gas-phase dissociative ionization e⁻ + HfCp2F → HfCp2 + F⁺ + 2 e⁻ / r2SCAN-D4//ωB97X-D3(BJ) (remark: not checked against measurements; a ground state's spin is unsure) / thermochemical threshold Eth(0 K): 24.36 eV
zinc-blende BP [F-43m], La on B's site, neutral, La relaxed off the site, 1e20 defects/cm³ / r2SCAN + T-matrix and Boltzmann transport (remark: this method missed its lab check; rough, as an atom is too loosely held to be harmonic) / lattice thermal conductivity κL at room temperature in the mass-only approximation for defect scattering: 131 W m⁻¹ K⁻¹ / phonon thermal conductivity at room temperature with defect-induced force-constant changes but no mass difference: 122 W m⁻¹ K⁻¹
amorphous InGaZnO4 of low density (5.24 g/cm³), O atom (bonded to 1 In, 1 Ga and 2 Zn at 1.86 to 2.34 Å), defect-free, quenched sample 5 / HSE06 on r2SCAN geometries (remark: such values missed their lab check; a learned potential made the glass) / oxygen-17 quadrupolar coupling C_Q: 4.10 MHz
amorphous 1:3:2 indium-gallium-zinc oxide, In atom (bonded to 5 O; 3.00 Å from the defect) at interstitial H (charge -1; as a hydroxyl; nearest metals Ga at 2.4 Å, Zn at 2.6 Å, In at 3.0 Å, Ga at 3.1 Å and Zn at 3.3 Å) / r²SCAN (remark: such values missed their lab check, which had only other elements; a learned potential made the glass; metals trap two of the electrons, and in HSE06 such forms are almost never as stable as charge +1; includes a lasting rearrangement of the glass) / nuclear quadrupole interaction constant C_Q(¹¹⁵In): -344 MHz / electric field gradient asymmetry parameter: 0.58
gas-phase ligand exchange Pt(MeCp)(CH3)3 + Al(CH3)2Cl → Pt(MeCp)(CH3)2Cl + Al(CH3)3 / ωB97X-D3(BJ) / molar entropy of the transition structure for elementary step 2 of 2 on the singlet PES relative to the separated reactants (298 K, 1 bar): -205.3 J/(mol K) / zero-point part of the activation enthalpy with respect to the separated reactants in step 2 of the 2-step singlet mechanism: 1.2 kJ mol⁻¹
Ni₂Si [Pnma], Ni–Si vacancy pair / r²SCAN (remark: this method missed its lab check on diffusion in compounds; a lower path may exist) / migration energy along the c axis: 1.06 eV / Q∥c (formation plus migration), stoichiometric crystal at 300 °C: 2.83 eV / migration barrier along the c axis relative to the lowest metastable state on the path: 0.97 eV
NbRh₃ [P6₃/mmc] / GGA-PBEsol (remark: not checked against measurements) / areal ballistic conductance for transport normal to the (0001) plane: 0.820 ×10¹⁵ S/m² / areal ballistic conductance for transport normal to the (101̄0) plane: 0.743 ×10¹⁵ S/m² / areal ballistic conductance for transport normal to the (112̄0) plane: 0.738 ×10¹⁵ S/m² / areal ballistic conductance for transport normal to the (101̄1) plane: 0.869 ×10¹⁵ S/m² / direction-averaged specific Sharvin conductance: 0.819 ×10¹⁵ S/m²
3-atom Cu cluster on hydroxylated monoclinic HfO2(-111), with 2.3 terminal OH and 2.3 bridging OH per nm², adsorbed without reacting with the surface / rev-vdW-DF2 (remark: the same calculation in r2SCAN+rVV10 missed its lab check) / energy of the heaped or upright form less the flat-lying form: 0.24 eV
the gas-phase dissociation ZrF(NMe2)2⁻ → ZrF(NMe2)⁻ + NMe2 / ωB97M-V//ωB97X-D3(BJ) (remark: not checked against measurements) / dissociation energy at 0 K: 3.58 eV
the reaction MoO2Br2* + SiI3* → MoO2Br* + SiBrI3* on Si-terminated tetragonal MoSi2(112) / rev-vdW-DF2 (remark: this method missed its lab check; further bonds break past the saddle; the top lies below the separated reactants or products) / activation energy relative to the separately adsorbed reactants: 0.47 eV
amorphous 1:1:4 indium-gallium-zinc oxide, In atom (bonded to 5 O; 3.67 Å from the defect) at an O vacancy (charge +2; the missing O was bonded to 1 In and 3 Zn; nearest metals Zn at 2.4 Å, Zn at 2.4 Å, Zn at 2.4 Å, In at 2.6 Å and Zn at 3.1 Å) / LAK on r2SCAN geometries (remark: such values missed their lab check, which had only other elements; a learned potential made the glass; includes a lasting rearrangement of the glass) / nuclear quadrupole interaction constant C_Q(¹¹⁵In): 197 MHz
rebonded SB steps on clean Si(001)-(2×1), reaction BH3(g) → BH2* + H* (dissociative adsorption) at two neighbouring rebonded atoms at a step's foot (bare Si and bare Si), 4.73 nm² simulation cell / r2SCAN+rVV10 (remark: not checked against measurements; other bonds change too; the steps were kept buckled, though a level form with spins is lower in some methods) / ΔE_ads before reaction (negative if bound): -1.54 eV